r2SCAN gives triclinic Na2CuSi4O10 (space group P-1, triclinic) a minimum Si–O interatomic distance of 1.58 Å, a minimum Cu–O interatomic distance of 1.93 Å and a minimum Na–O interatomic distance of 2.33 Å.
r2SCAN predicts that monoclinic Ca8Mg2Rh (space group C2/m, monoclinic) has a minimum Ca–Rh interatomic distance of 2.79 Å, a distance between nearest calcium atoms of 3.32 Å and a minimum Ca–Mg interatomic distance of 3.39 Å.
r2SCAN gives hexagonal Hf5AgSn3 (space group P63/mcm, hexagonal) a minimum Hf–Ag interatomic distance of 2.86 Å, a minimum Hf–Sn interatomic distance of 2.92 Å and a distance between nearest hafnium atoms of 2.93 Å.
r2SCAN gives PbTiTaO6 (space group P-31c) a minimum Ti–O interatomic distance of 1.96 Å, a minimum Ta–O interatomic distance of 1.98 Å and a minimum Pb–O interatomic distance of 2.37 Å.
r2SCAN gives monoclinic BaMg9Zn3 (space group C2/m, monoclinic) a minimum Mg–Zn interatomic distance of 2.81 Å, a distance between nearest zinc atoms of 2.81 Å, a distance between nearest magnesium atoms of 2.98 Å and a minimum Ba–Mg interatomic distance of 3.60 Å.
r2SCAN gives hexagonal CaRh3Si2 (space group P6/mmm, hexagonal) a minimum Rh–Si interatomic distance of 2.40 Å and a minimum Ca–Si interatomic distance of 3.23 Å.
r2SCAN predicts that orthorhombic Sr4AlSn8 (space group Pmm2, orthorhombic) has a minimum Al–Sn interatomic distance of 2.66 Å, a distance between nearest tin atoms of 2.83 Å and a minimum Sr–Sn interatomic distance of 3.42 Å.
r²SCAN+rVV10 gives rhombohedral C18H24FeN14O6 (space group R-3, rhombohedral) a minimum N–H interatomic distance of 1.03 Å, a minimum C–H interatomic distance of 1.08 Å, a minimum O–N interatomic distance of 1.25 Å, a minimum C–N interatomic distance of 1.33 Å and a minimum Fe–N interatomic distance of 1.99 Å.
r2SCAN predicts that orthorhombic Zr3PdPt2Zn2Al (space group Amm2, orthorhombic) has a minimum Pd–Al interatomic distance of 2.51 Å, a minimum Pd–Zn interatomic distance of 2.61 Å, a minimum Pt–Al interatomic distance of 2.67 Å and a minimum Zr–Pt interatomic distance of 2.80 Å.
r²SCAN+rVV10 predicts that CaSb6S8I4 (space group P-1) has a minimum Sb–S interatomic distance of 2.46 Å, a minimum Ca–S interatomic distance of 2.83 Å and a minimum Sb–I interatomic distance of 3.00 Å.
r2SCAN predicts that trigonal K3AcU2O9 (space group P-3m1, trigonal) has a minimum U–O interatomic distance of 2.02 Å, a minimum Ac–O interatomic distance of 2.45 Å and a minimum K–O interatomic distance of 3.07 Å.
r2SCAN predicts that trigonal HgCrIO6 (space group P312, trigonal) has a minimum I–O interatomic distance of 1.90 Å, a minimum Cr–O interatomic distance of 1.97 Å and a minimum Hg–O interatomic distance of 2.38 Å.
r²SCAN+rVV10 predicts that rhombohedral Tl3Bi3ZrTe8 (space group R-3m, rhombohedral) has a minimum Zr–Te interatomic distance of 2.96 Å, a minimum Bi–Te interatomic distance of 3.13 Å and a minimum Tl–Te interatomic distance of 3.34 Å.
r²SCAN+U+rVV10 predicts that monoclinic TlCoScCl6 (space group C2, monoclinic) has a minimum Co–Cl interatomic distance of 2.45 Å, a minimum Sc–Cl interatomic distance of 2.49 Å and a minimum Tl–Cl interatomic distance of 3.14 Å.
r2SCAN gives TiCrGaC (space group P-6m2) a minimum Cr–C interatomic distance of 2.00 Å, a minimum Ti–C interatomic distance of 2.11 Å, a minimum Cr–Ga interatomic distance of 2.72 Å and a minimum Ti–Ga interatomic distance of 2.80 Å.
r2SCAN gives orthorhombic Ba2CaPd2 (space group Immm, orthorhombic) a distance between nearest palladium atoms of 2.89 Å, a minimum Ca–Pd interatomic distance of 3.02 Å and a minimum Ba–Pd interatomic distance of 3.27 Å.
r²SCAN+U gives TiP3O9 (space group Cc) a minimum P–O interatomic distance of 1.49 Å and a minimum Ti–O interatomic distance of 2.01 Å.
r²SCAN+rVV10 predicts that tetragonal Rb2OsO2Br4 (space group I4/mmm, tetragonal) has a minimum Os–O interatomic distance of 1.73 Å, a minimum Os–Br interatomic distance of 2.56 Å and a minimum Rb–Br interatomic distance of 3.49 Å.
r2SCAN gives monoclinic FrLi3S2 (space group C2/m, monoclinic) a minimum Li–S interatomic distance of 2.29 Å and a minimum Fr–Li interatomic distance of 3.60 Å.
r²SCAN+U predicts that Mg7NiSi4O16 (space group P-1) has a minimum Si–O interatomic distance of 1.62 Å, a minimum Mg–O interatomic distance of 2.04 Å and a minimum Ni–O interatomic distance of 2.07 Å.
r2SCAN predicts that orthorhombic Nb2Mn3Pd (space group Ama2, orthorhombic) has a distance between nearest manganese atoms of 2.39 Å, a minimum Mn–Pd interatomic distance of 2.53 Å and a minimum Nb–Mn interatomic distance of 2.89 Å.
r2SCAN predicts that tetragonal TaNi8 (space group I4/mmm, tetragonal) has a distance between nearest nickel atoms of 2.46 Å and a minimum Ta–Ni interatomic distance of 2.53 Å.
r2SCAN gives TaRh4In3 (space group P4/mmm) a minimum Ta–Rh interatomic distance of 2.73 Å and a minimum Rh–In interatomic distance of 2.77 Å.
r²SCAN+rVV10 predicts that α-SrBr2 has a minimum Sr–Br interatomic distance of 3.09 Å.
r²SCAN+rVV10 gives trigonal NaCaRhCl6 (space group P-31c, trigonal) a minimum Rh–Cl interatomic distance of 2.36 Å, a minimum Ca–Cl interatomic distance of 2.71 Å and a minimum Na–Cl interatomic distance of 2.79 Å.
r2SCAN gives rhombohedral Ba2Zn15In2 (space group R-3m, rhombohedral) a distance between nearest zinc atoms of 2.67 Å, a distance between nearest indium atoms of 2.82 Å and a minimum Ba–In interatomic distance of 3.26 Å.
r2SCAN predicts that Ca4PtAu (space group P4/mmm) has a minimum Ca–Pt interatomic distance of 3.03 Å and a minimum Ca–Au interatomic distance of 3.09 Å.
r2SCAN gives orthorhombic NbSi (space group Cmcm, orthorhombic) a distance between nearest silicon atoms of 2.39 Å and a minimum Nb–Si interatomic distance of 2.62 Å.
r2SCAN gives tetragonal Rh5CuIn4 (space group P4/mmm, tetragonal) a minimum Rh–Cu interatomic distance of 2.63 Å and a minimum Rh–In interatomic distance of 2.71 Å.
r²SCAN+rVV10 predicts that Ba3OTe2 (space group Pnma) has a minimum Ba–O interatomic distance of 2.45 Å and a minimum Ba–Te interatomic distance of 3.45 Å.
r²SCAN+U predicts that rhombohedral KLi2CeBr6 (space group R3, rhombohedral) has a minimum Li–Br interatomic distance of 2.68 Å, a minimum Ce–Br interatomic distance of 2.93 Å and a minimum K–Br interatomic distance of 3.18 Å.
r2SCAN predicts that Y3PdGa3Ge2 (space group P-62m) has a minimum Pd–Ga interatomic distance of 2.67 Å, a minimum Ga–Ge interatomic distance of 2.74 Å and a minimum Y–Pd interatomic distance of 2.88 Å.